DFT results

CHC* dissociation to C2* + H* at the (0001) surface of cobalt by rev-vdW-DF2 (remark: this method missed its lab check) => transition-state energy relative to the adsorbed reactant 1.22 eV
the reaction SiBrN(CH3)2* → N(CH3)2* + SiBr* on Si-terminated tetragonal WSi2(112) by RPBE//rev-vdW-DF2 => transition-state energy relative to the adsorbed reactant 0.04 eV
elementary step HCN* → CH* + N* at the Ni/Si-terminated (111) surface of NiSi by r2SCAN+rVV10//rev-vdW-DF2 (remark: the same calculation in rev-vdW-DF2 missed its lab check) => transition-state energy relative to the adsorbed reactant 1.44 eV, TS energy vs. gas-phase reactant -0.97 eV
the reaction Ta(HN(CH3)2)(N(CH3)2)(NH2)* → Ta(N(CH3)2)(NH2)* + HN(CH3)2* on N-terminated ε-TaN(10-11) by optB88-vdW//rev-vdW-DF2 (remark: the same calculation in rev-vdW-DF2 missed its lab check) => transition-state energy relative to the adsorbed reactant 0.83 eV
reaction Ru(dmpd)* → Ru(CH3C(CH)CHC(CH2)CH3)* + H* on Ru(0001), dmpd: 2,4-dimethylpentadienyl by rev-vdW-DF2 (remark: this method missed its lab check) => transition-state energy relative to the adsorbed reactant 0.40 eV
CH2CHCHCHCCH(ads) → CHCHCHCHCCH(ads) + H(ads) on Al-terminated θ-phase CuAl2(001) by r2SCAN+rVV10//rev-vdW-DF2 (remark: the same calculation in rev-vdW-DF2 missed its lab check) => transition-state energy relative to the adsorbed reactant 1.48 eV, TS energy vs. gas-phase reactant -2.12 eV
reaction Mo((CH3)3CN)2(N(CH3)2)* → Mo((CH3)3CN)2* + N(CH3)2* on Si-terminated hexagonal MoSi2(10-11) by RPBE//rev-vdW-DF2 => transition-state energy relative to the adsorbed reactant 0.35 eV
elementary step Ir(CH2CHCH2)2* → Ir(CH2CHCH2)(CH2CHCH)* + H* at the Al/Ir-terminated (110) surface of IrAl by optB88-vdW//rev-vdW-DF2 (remark: the same calculation in rev-vdW-DF2 missed its lab check; a bond is so stretched that an adsorbate may be little more than its pieces) => transition-state energy relative to the adsorbed reactant 0.14 eV
reaction Rh(C2H4)2(Cp)* → Rh(C2H4)(Cp)* + C2H4* on Rh(111) precovered with 10.2 O per nm², 1.57 nm² cell by rev-vdW-DF2 (remark: this method missed its lab check on clean surfaces' barriers; includes a transfer of charge that depends on the cell, and is probably overstated) => transition-state energy relative to the adsorbed reactant 0.44 eV
surface reaction Al(CH3)Br_ads → AlBr_ads + CH3_ads at the Al/Sc-terminated (111) surface of Al3Sc by rev-vdW-DF2 (remark: this method missed its lab check) => transition-state energy relative to the adsorbed reactant 1.15 eV
dissociation of adsorbed CH3OH into adsorbed CH2OH and adsorbed H on the Ru/Si-terminated (110) surface of CsCl-type RuSi by optB88-vdW//rev-vdW-DF2 (remark: the same calculation in rev-vdW-DF2 missed its lab check) => transition-state energy relative to the adsorbed reactant 1.22 eV, TS energy vs. gas-phase reactant 0.61 eV
the reaction CH3NH2* → CH3* + NH2* on Si-terminated CoSi2(111) by RPBE//rev-vdW-DF2 => transition-state energy relative to the adsorbed reactant 1.87 eV, TS energy vs. gas-phase reactant 1.29 eV